[DFT (r2SCAN)] ZnO, Sn interstitial migration, 4+ charge state (remark: r2SCAN's barrier changed by +0.32 eV from the smaller supercell to the larger, so it may not be converged in the cell's size; In r2SCAN another form that isn't compact lies up to 0.3 eV below the one that the barrier counts from): migration barrier (within the (0 0 1) plane) = 1.64 eV, upper bound on the migration barrier (in all three dimensions) = 1.98 eV